Calculated properties

KVCl6 [F-43m]
functional: GGA-PBEsol
birefringence (ne − no): 0.000

MgPb3Se4 [P-43m]
functional: GGA-PBEsol
birefringence (ne − no): 0.000